Computed values

wurtzite magnesium selenide ((0001)-plane biaxial strain: +1%) was studied in PBEsol+D3(BJ), where its static dielectric constant equals 7.2.